| Formula | Symmetry | Theory | Remark | Result |
|---|---|---|---|---|
| Ca<sub>3</sub>Dy<sub>2</sub>UN<sub>6</sub> | C2/m, monoclinic | DFT-r2SCAN | 4f levels left out | ΔH<sub>f</sub> (incl. SOC) -1.704 eV atom⁻¹ |
| Mn2P2S7 | C2 | DFT-r2SCAN | - | r.m.s. amplitude of vibration of sulfur parallel to the a axis at 298 K 0.134 Å; u<sub>rms</sub>(S) along b at 298 K 0.129 Å; √⟨u_c²⟩ of S at 298 K 0.129 Å |
| RbRuHCl6 | P-1 | r2SCAN+rVV10 shifted to the HSE06 gap | - | real part of the complex refractive index at 589 nm 1.84 |
| CrNi2Pt8 | C2/m | r2SCAN with spin–orbit coupling | - | magnetocrystalline anisotropy coefficient 2.51 MJ/m³; MCA energy 0.83 meV per magnetic atom |